DFT results

1. MgLu2O4 in Imma: r²SCAN+D3(BJ)-ATM electron band mass 0.39 m_0
2. AgCuF6 in R-3, under biaxial strain of +2.4% in the (11-20) plane, other dimensions fixed: r²SCAN lowest zone-centre optic mode frequency (negative when imaginary) 112.0 cm^-1
3. Sc4S in R-3m, at a pressure of 2 GPa: r²SCAN+D3(BJ) density of states within about 0.2 eV of the Fermi energy 1.175 states/eV per atom
4. Ca2NbO4 in I4/mmm: MACE-MPA-0 (machine-learned potential) lowest zone-centre optic mode frequency (negative when imaginary) -102.3 cm^-1
5. ScAlN2 in P3m1, at 5 GPa: PBEsol lowest zone-centre optic mode frequency (negative when imaginary) 214.8 cm^-1, direction-averaged lattice contribution to the thermal conductivity at room temperature 72.72 W m-1 K-1, basal-plane (⊥ c) lattice thermal conductivity at room temperature 77.21 W m-1 K-1, lattice contribution to the c-axis thermal conductivity at room temperature 63.73 W m-1 K-1, κl,avg (300 K, no isotope scattering) 72.75 W m-1 K-1
6. Co4AlIn2Ge in Pmmm, +1.5% biaxial strain parallel to (001): GAM density of states within about 0.2 eV of the Fermi energy 0.685 states/eV per atom, spin polarization near EF -20.92 %, largest local magnetic moment (spin contribution) 0.771 μB, strain energy 5.359 meV/atom, ⟨σ∥⟩ (tension positive) 4.322 GPa
7. Ba2HfO4 in Pbam: HSE12 calculated direct gap Eg,dir 4.947 eV, harmonic mean of the directional hole effective masses 1.322 m_0, modulus of rigidity (Hill average) 46.18 GPa, aggregate Young's modulus Y (VRH) 121.3 GPa, νH 0.313, polycrystalline P-wave velocity 4.811 km s⁻¹
8. ZrCu3S4 in I-42m: r²SCAN density of states within about 0.2 eV of the Fermi energy 1.111 states/eV per atom
9. ordered Ga0.4Al0.6Bi in I-4m2: vdW-DF3-opt1 volume per atom 32 Å3/atom
10. Ta2NbRuN4 in Pmm2: HSEsol density of states within about 0.2 eV of the Fermi energy 0.235 states/eV per atom
11. BaSrCa2O2S2 in P3m1: PBEsol calculated band-gap energy 3.1 eV
12. GaAl3AsSb3 in P3m1, -1.2% strain applied along the [0001] axis: optB88-vdW strain energy 1.311 meV/atom, uniaxial stress (+ tensile, − compressive) -1.214 GPa
13. TiIrRhCd in I-4m2, in the TiIrRhIn lattice: HSE12 (remark: without LO-TO splitting) highest-frequency Γ mode without LO–TO splitting 234 cm^-1
14. YRu2GeSi in I4mm, +1% biaxial strain parallel to (001): r²SCAN+SOC strain energy 3.120 meV/atom, ⟨σ∥⟩ (tension positive) 2.912 GPa
15. NiAlSn in F-43m: HSE06 lowest zone-centre optic mode frequency (negative when imaginary) 205.8 cm^-1
16. Ba2Sr2Cu in P4/mmm: PBEsol (ρλ)_ab 31.50 10⁻¹⁶ Ω m², product of resistivity and electron mean free path along the c direction 28.79 10⁻¹⁶ Ω m², νH 0.272, polycrystalline P-wave velocity 2.720 km s⁻¹, shear sound speed (polycrystalline) 1.522 km s⁻¹, ΘD (elastic) 139.9 K
17. CsKHgO2 in I4mm: LAK heat of formation -1.1 eV atom⁻¹
18. pyrochlore Lu2Hf2O7: MACE-MPA-0 (machine-learned potential) polycrystalline P-wave velocity 5.848 km s⁻¹, shear sound speed (polycrystalline) 3.279 km s⁻¹, ΘD (elastic) 465.7 K
19. Ga3AlPAs3 in Amm2, under biaxial strain of +1.5% in the (001) plane, other dimensions fixed: PBEsol+D3(BJ) lowest zone-centre optic mode frequency (negative when imaginary) 58.91 cm^-1
20. ScPt2Zn in I4/mmm, -0.75% strain applied along the [100] axis: SCAN+rVV10 density of states within about 0.2 eV of the Fermi energy 0.274 states/eV per atom, average band velocity magnitude at EF 8.105 10⁵ m/s, strain energy 0.493 meV/atom, uniaxial stress (+ tensile, − compressive) -1.159 GPa
21. RuIr in P4/mmm: PBEsol volume per atom 14 Å3/atom
22. ScAuGaAl4 in P4/mmm: HSE06 calculated band-gap energy 0.0 eV
23. InGa5P5Sb in P3m1: r²SCAN lowest zone-centre optic mode frequency (negative when imaginary) 36.72 cm^-1
24. LaAlSeS in Pm: PET-MAD-S 1.6+D3(BJ) (machine-learned potential) (remark: doubtful: the cell and its end members may not have kept one structure) alloy formation enthalpy from the P21/m parent compounds LaAlSe2 and LaAlS2 13.38 meV/atom